r²SCAN predicts that D03 Mg$_{3}$La has a bulk modulus B of 38 GPa.

r²SCAN predicts that Ga$_{2}$Fe$_{5}$Mn$_{5}$ (No. 8) has a density of 7.44 g cm⁻³, an energy relative to the most stable decomposition products of 93 meV/atom, an E$_{coh}$ per atom of 3.78 eV/atom and a D(E$_{F}$) of 0.57 per eV per atom.

G₀W₀@r2SCAN gives CaMg2Bi2 (P-3m1) a theoretical E$_{g}$ (G0W0) of 1.48 eV.

r²SCAN gives the (3 0 1) Ir$_{4}$Fe$_{5}$ surface (No. 139) an oxygen adsorption energy calculated with the r²SCAN functional of -0.84 eV, a nitrogen adsorption energy calculated with the r²SCAN functional of -0.47 eV and a r2SCAN-calculated ΔΔE_ads(N − O) of 0.365 eV.

r²SCAN gives Ta$_{2}$Ti$_{3}$B$_{6}$ (No. 65) a volume of 10.2 A^3/atom.

r²SCAN gives the (3 0 $\bar{1}$) Bi$_{3}$Y$_{12}$SbO$_{28}$ surface (No. 12) (remark: perhaps lowered by a distortion) a specific surface energy of 1.07 J m-2.

Measurements on SnO2 (P42/mnm) find a formation enthalpy of -580.7 kJ/mol (tetragonal, 298 K). r²SCAN predicts that cassiterite (stannic oxide) has a formation energy per atom of -1.86 eV/atom.

r²SCAN predicts that PbCu2SiS4 (P3221) has a net magnetic moment μ of 0.00 μ_B/atom.

r²SCAN predicts that the (10$\bar{1}$1) epsilon-tantalum mononitride surface (No. 189) has an oxygen adsorption energy calculated with the r²SCAN functional of -2.346 eV.

r2SCAN+U predicts that Nb$_{2}$Cr$_{3}$Fe$_{3}$Li$_{4}$O$_{16}$ (No. 8) (remark: the magnetic order is undecided) has a net magnetic moment μ of 0.29 μ_B/atom.

r²SCAN predicts that L12 Mg3In (Pm-3m) has a volume of 22.1 A^3/atom.

When CuGaS2 (chalcopyrite, I-42d) is measured, the density is 4.35 g/cm³. r²SCAN gives CuAu-ordered CuGaS2 (P-4m2) a density of 4.42 g cm⁻³, an energy relative to the most stable decomposition products of 10 meV/atom and an E$_{coh}$ per atom of 3.85 eV/atom.

HSE06 predicts that Be$_{2}$PN$_{3}$ (No. 36) has a theoretical min. direct gap of 6.50 eV, a density of 3.25 g cm⁻³ and an energy relative to the most stable decomposition products of -160 meV/atom.

r²SCAN predicts that K3AuTe (Cmcm) has a net magnetic moment μ of 0.00 μ_B/atom.

As measured, LiFeO2 (tetragonal, I41/amd) has an ordered moment of 4.5 μB (for Fe, 77 K). r2SCAN+U predicts that O3-lithium iron(III) oxide has a largest atomic magnetic moment of 4.00 μ_B, a μ_0M_s of 0.00 T and an energy of the lowest non-ferromagnetic order relative to the ferromagnetic state of -3 meV per magnetic atom.

r2SCAN+rVV10 gives MoW$_{3}$ (No. 225) a bulk modulus B of 315 GPa.